DFT results

According to optB88-vdW//rev-vdW-DF2, the dissociation of adsorbed HI into adsorbed H and I on Ru(0001) with 11.8 preadsorbed O atoms per nm² (slab area 1.02 × 10⁻¹⁴ cm² per cell) (remark: the same calculation in rev-vdW-DF2 missed its lab check on clean surfaces' barriers; the saddle is mainly another motion than the bond's breaking) has an activation barrier from the adsorbed reactant of 0.24 eV and a reverse activation barrier from the separately adsorbed products of 0.90 eV.

According to r2SCAN+rVV10//rev-vdW-DF2, the reaction IrCp(CO)2* → Ir(cyclo[CCHCHCHCH])(CO)2* + H* on Ir(100) (remark: the same calculation in rev-vdW-DF2 missed its lab check; an adsorbate's ring lies on the surface, and has nearly left its metal; it probably has a faster way to split) has an activation barrier from the adsorbed reactant of 0.60 eV.

At the optB88-vdW//rev-vdW-DF2 level, the reaction HfNI3* → HfNI2* + I* on Hf/N-terminated HfN(100) (remark: the same calculation in rev-vdW-DF2 missed its lab check; the saddle has no imaginary mode on a rigid slab) shows an activation barrier from the adsorbed reactant of 0.30 eV.

According to optB88-vdW//rev-vdW-DF2, splitting of HCOOH* into HCO* and OH* on the (110) face of molybdenum with preadsorbed oxygen at 10.7 × 10¹⁴ cm⁻² (slab area 1.12 × 10⁻¹⁴ cm² per cell) (remark: the same calculation in rev-vdW-DF2 missed its lab check on clean surfaces' barriers; the layer rearranges into a lower form than its reference; the layer has a lower arrangement that the search missed; the barrier may be far too high, as the path may not begin at the reactant's lowest pose; counts from the reactant's rearranged layer; the top may be too high, as its layer is in a higher form than the reactant's) has an activation barrier from the adsorbed reactant of 0.53 eV.

According to optB88-vdW//rev-vdW-DF2, Si2H6* → SiH3SiH2* + H* on Rh(111) with 2.5 nm⁻² of preadsorbed N,N'-dimethylacetamidinate (1.57 nm² cell, Me-amd: N,N'-dimethylacetamidinate) (remark: the same calculation in rev-vdW-DF2 missed its lab check on clean surfaces' barriers; it may split as it lands; the saddle has no imaginary mode on a rigid slab; the saddle is mainly another motion than the bond's breaking; further bonds break past the saddle) has an activation barrier from the adsorbed reactant of 0.20 eV.

At the RPBE//rev-vdW-DF2 level, the reaction SiBrN(CH3)2* → N(CH3)2* + SiBr* on Si-terminated HfSi(210) (axes b < c < a) shows an activation barrier from the adsorbed reactant of 0.76 eV.

At the r2SCAN+rVV10//rev-vdW-DF2 level, bond cleavage in adsorbed SiH3N(C(CH3)(NCH(CH3)2))(CH(CH3)2) yielding the adsorbates SiH2N(C(CH3)(NCH(CH3)2))(CH(CH3)2) and H on CoSi2(110) with mixed Co/Si termination (remark: the same calculation in rev-vdW-DF2 missed its lab check; a lower, chelated state may have been missed; it probably has a faster way to split) shows an activation barrier from the adsorbed reactant of 0.67 eV.

At the rev-vdW-DF2 level, the reaction cyclo[CCHCHCHCHCHCHCH]* → CHCHCHCHCHCCHCH* on Al/Cu-terminated η2-CuAl(001) (axes b < c < a) (remark: this method missed its lab check) shows an activation barrier from the adsorbed reactant of 1.26 eV.

At the r2SCAN+rVV10//rev-vdW-DF2 level, RhCl(CO)2* ⟶ RhCl(CO)* + CO* on Al/Rh-terminated RhAl(110) with a C2H5 areal density of 4.0 per nm² (slab area 1.01 × 10⁻¹⁴ cm² per cell) (remark: the same calculation in rev-vdW-DF2 missed its lab check on clean surfaces' barriers) shows an activation barrier from the adsorbed reactant of 0.24 eV, an energy of the transition state relative to the gas-phase reactant of -3.28 eV and an energy of the transition state less that on the clean surface, both relative to the gas of 0.21 eV.

At the RPBE//rev-vdW-DF2 level, Br elimination from adsorbed MoO2Br2 to adsorbed MoO2Br on Si-terminated Mo3Si(110) already carrying 7.4 Br/nm² (slab area 1.35 × 10⁻¹⁴ cm² per cell) (remark: only an estimate, as no saddle converged; the reactant is unbound in this method, so this means little) shows an activation barrier from the adsorbed reactant of 3.66 eV.

According to optB88-vdW//rev-vdW-DF2, the reaction cyclo[CH2CH2CH2CHCH]* → cyclo[CH2CH2CHCHCH]* + H* on Al-terminated D023-ZrAl3(110) (remark: the same calculation in rev-vdW-DF2 missed its lab check) has an activation barrier from the adsorbed reactant of 1.15 eV and an energy of the transition state relative to the gas-phase reactant of 0.09 eV.

At the optB88-vdW//rev-vdW-DF2 level, the reaction CH3CH(CH3)N* → CH3C(CH3)N* + H* on Al-terminated NiAl(100) (remark: the same calculation in rev-vdW-DF2 missed its lab check) shows an activation barrier from the adsorbed reactant of 0.20 eV.

At the RPBE//rev-vdW-DF2 level, the splitting of surface-bound Si2Cl6 into surface-bound SiCl2SiCl3 and Cl on the Ni/Si-terminated (111) face of NiSi already carrying 1.7 CH2CHCH2 adsorbates per square nanometer (slab area 1.16 × 10⁻¹⁴ cm² per cell) (remark: the reactant is unbound in this method, so this means little) shows an activation barrier from the adsorbed reactant of 1.11 eV.

According to rev-vdW-DF2, the reaction MoOCl4* → MoOCl3* + Cl* on Si-terminated tetragonal MoSi2(112) precovered with 16.9 Si per nm² (1.24 nm² cell) (remark: this method missed its lab check on clean surfaces' barriers; the surface itself rearranges; the layer rearranges into a lower form than its reference; the layer has a lower arrangement that the search missed; the barrier may be too high, as the path starts above the reactants' lowest state; the saddle has no imaginary mode on a rigid slab; counts from the reactant's rearranged layer; the saddle is mainly another motion than the bond's breaking) has an activation barrier from the adsorbed reactant of 0.49 eV.

According to optB88-vdW//rev-vdW-DF2, the bond-breaking step that turns adsorbed AlH2F into adsorbed AlHF plus hydrogen adatom on Al/Ru-terminated RuAl(110) (remark: the same calculation in rev-vdW-DF2 missed its lab check; the top lies below the separated reactants or products) has an activation barrier from the adsorbed reactant of 0.04 eV and an energy of the transition state relative to the gas-phase reactant of -3.55 eV.

According to RPBE//rev-vdW-DF2, HCN(ads) → CN(ads) + H(ads) on the Pt(111) surface has an activation barrier from the adsorbed reactant of 1.09 eV and an energy of the transition state relative to the gas-phase reactant of 0.62 eV.

At the rev-vdW-DF2 level, Si3H8* dissociating to SiH3SiH2SiH2* + H* on Co/Si-terminated CoSi(100) at 2.6 acac/nm² (1.56 nm² cell, acac: acetylacetonate) (remark: this method missed its lab check on clean surfaces' barriers; an adsorbate has partly split; it may split as it lands) shows an activation barrier from the adsorbed reactant of 0.58 eV.

At the RPBE//rev-vdW-DF2 level, the reaction TiCpCl3* → Ti(cyclo[CCHCHCHCH])Cl3* + H* on Si-terminated C54-TiSi2(111) precovered with 5.1 I per nm² (slab area 1.36 × 10⁻¹⁴ cm² per cell) (remark: the barrier may be too high, as the path starts above the reactants' lowest state; the surface itself rearranges; the layer rearranges into a higher form than its reference, and a lower one may exist; the reactant is unbound in this method, so this means little) shows an activation barrier from the adsorbed reactant of 2.66 eV.

According to rev-vdW-DF2, the reaction Ti(CH3)Cl3* → TiCl3* + CH3* on Al-terminated γ-TiAl(110) precovered with 3.7 CH3CH(CH2)CH3 per nm² (1.37 nm² cell) (remark: this method missed its lab check on clean surfaces' barriers; the layer rearranges into a higher form than its reference, and a lower one may exist; the saddle has no imaginary mode on a rigid slab; may include a further rebuilding of the surface) has an activation barrier from the adsorbed reactant of 0.66 eV.

At the r2SCAN+rVV10//rev-vdW-DF2 level, the reaction Ta(CH3O)(NH2)* → Ta(CH3O)* + NH2* on N-terminated ε-TaN(10-11) (remark: the same calculation in rev-vdW-DF2 missed its lab check) shows an activation barrier from the adsorbed reactant of 0.69 eV.

At the optB88-vdW//rev-vdW-DF2 level, C2(ads) → 2 C(ads) on Ni2Al3(10-11) (Al termination) (remark: the same calculation in rev-vdW-DF2 missed its lab check; the saddle has no imaginary mode on a rigid slab; a much lower path may exist) shows an activation barrier from the adsorbed reactant of 2.00 eV.

At the r2SCAN+rVV10//rev-vdW-DF2 level, the reaction Zr(CH3O)(MeCp)2(CH3)* → Zr(MeCp)2(CH3)* + CH3O* on Si-terminated ZrSi2(021) (axes c < a < b) (remark: the same calculation in rev-vdW-DF2 missed its lab check; an earlier saddle may be higher; only an estimate, as no saddle converged) shows an activation barrier from the adsorbed reactant of 0.77 eV and an energy of the transition state relative to the gas-phase reactant of -0.86 eV.

At the r2SCAN+rVV10//rev-vdW-DF2 level, the Cu(C2H5)* → Cu(C2H4)* + H* step on the (101) face of Al/Cu-terminated θ-CuAl2 (remark: the same calculation in rev-vdW-DF2 missed its lab check) shows an activation barrier from the adsorbed reactant of 1.19 eV.

According to optB88-vdW//rev-vdW-DF2, the reaction Ti(N(CH3)2)2(NH2)(Cp)* → Ti(HN(CH3)2)(N(CH3)2)Cp(NH)* on N/Ti-terminated TiN(100) (remark: the same calculation in rev-vdW-DF2 missed its lab check; further bonds break past the saddle) has an activation barrier from the adsorbed reactant of 1.61 eV.

According to optB88-vdW//rev-vdW-DF2, the reaction WCl* → W* + Cl* on Si-terminated tetragonal WSi2(112) precovered with 12.1 Si per nm² (slab area 1.24 × 10⁻¹⁴ cm² per cell) (remark: the same calculation in rev-vdW-DF2 missed its lab check on clean surfaces' barriers; the surface itself rearranges) has an activation barrier from the adsorbed reactant of 0.47 eV and an energy of the transition state less that on the clean surface, both relative to the gas of -0.62 eV.

According to optB88-vdW//rev-vdW-DF2, the reaction Rh(CH2CHCH2)(CO)2* → Rh(CH2CHCH)(CO)2* + H* on Si-terminated MnP-type RhSi(011) (axes b < a < c) precovered with 3.8 N(CH3)2 per nm² (1.58 nm² cell) (remark: the same calculation in rev-vdW-DF2 missed its lab check on clean surfaces' barriers) has an activation barrier from the adsorbed reactant of 1.88 eV, an energy of the transition state relative to the gas-phase reactant of -0.27 eV and an energy of the transition state less that on the clean surface, both relative to the gas of 1.06 eV.

At the optB88-vdW//rev-vdW-DF2 level, the reaction Ni(CH2CHCH2)* → Ni* + CH2CHCH2* on Si-terminated NiSi2(111) precovered with 15.6 Ni per nm² (slab area 1.15 × 10⁻¹⁴ cm² per cell) (remark: the same calculation in rev-vdW-DF2 missed its lab check on clean surfaces' barriers; the saddle has no imaginary mode on a rigid slab; DFT didn't follow the whole path) shows an activation barrier from the adsorbed reactant of 1.20 eV and a reverse activation barrier from the separately adsorbed products of 0.60 eV.

According to rev-vdW-DF2, the formation of MoNBr2* and Br* from MoNBr3* on the Mo/N-terminated β-Mo2N(001) slab (remark: this method missed its lab check) has an activation barrier from the adsorbed reactant of 0.04 eV.